First-principles data

With PBEsol, we obtain for GeZr2C3 in P3m1 a bulk modulus of 151 GPa.

Calculations on Y2Zn6Sn in #164 with PBEsol yield a bulk modulus of 83 GPa.

Calculations on Ta3ZrW2C3 in #156 with PET-OMat-S (machine-learned potential) (remark: doubtful: the cell is unstable against strain in DFT) yield a bulk modulus of 233 GPa.

With MACE-MPA-0 (machine-learned potential), we obtain for Zn3Ge3P3Sb2As in #8 a bulk modulus of 52 GPa.

With PET-OMAD-S (machine-learned potential), we obtain for KSrSb in #194 a bulk modulus of 26 GPa.

With PBEsol, we obtain for Ag3SiF7 in #8 a bulk modulus of 38 GPa.

With SOGGA, we obtain for RhPdZnAl in #99 a bulk modulus of 193 GPa.

Calculations on Nb4InGaC2 in #187 with PBEsol yield a bulk modulus of 183 GPa.

Calculations on Rh2CuAl3 in #156 with PBEsol yield a bulk modulus of 150 GPa.

With PBEsol, we obtain for WMnRuAl in #216 a bulk modulus of 272 GPa.

With PBEsol, we obtain for Cs2SeN2 in #166 a bulk modulus of 15 GPa.

Calculations on CdHgSeTe in #160 with PET-OMAD-S (machine-learned potential) yield a bulk modulus of 45 GPa.

With PET-OMat-S (machine-learned potential), we obtain for In2Ga4P3Sb3 in #156 a bulk modulus of 49 GPa.

Calculations on Ti2GaAl3 in Cmmm with PBEsol yield a bulk modulus of 115 GPa.

Calculations on Mg2Y3Zn in P-3m1 with PBEsol yield a bulk modulus of 49 GPa.

With PET-MAD-S 1.6 (machine-learned potential), we obtain for KLaPo2 in #194 a bulk modulus of 31 GPa.

Calculations on FeCd2Ag in #123 with HSE06 (remark: doubtful) yield a bulk modulus of 77 GPa.

With LDA, we obtain for HfZrCN in #123 a bulk modulus of 277 GPa.

With PBEsol, we obtain for Ba2AlTaO6 in P4/mmm a bulk modulus of 173 GPa.

Calculations on MgYScNi2 in I-4m2 with PBEsol yield a bulk modulus of 84 GPa.

Calculations on InAl2P2Bi in #8 with LDA yield a bulk modulus of 67 GPa.

Calculations on Sn2GeS2Se4 in #156 with optB88-vdW yield a bulk modulus of 34 GPa.

Calculations on NaCd2AlSe3S in #8 with MACE-MPA-0+D3(BJ) (machine-learned potential) yield a bulk modulus of 34 GPa.

Calculations on Nb4ZnSnC2 in #187 with PBEsol yield a bulk modulus of 173 GPa.

With PET-OMAD-S (machine-learned potential), we obtain for Zr4Se3S in #107 a bulk modulus of 82 GPa.

With PBEsol, we obtain for LaRh2AsP in #107 a bulk modulus of 113 GPa.

Calculations on Li2TeSeO6F2 in Cm with rVV10 yield a bulk modulus of 20 GPa.

Calculations on CdHg4S3Te2 in Cm with PBEsol yield a bulk modulus of 51 GPa.

With SevenNet-l3i5 (machine-learned potential), we obtain for Cu2CoSiSe4 in #121 a bulk modulus of 63 GPa.

With MACE-MPA-0 (machine-learned potential), we obtain for PtCuAl4 in R-3m a bulk modulus of 103 GPa.

Calculations on Cd3Zn2Sn in #123 with HSE06 yield a bulk modulus of 53 GPa.

Calculations on Cs2AuF in #166 with vdW-DF2 yield a bulk modulus of 20 GPa.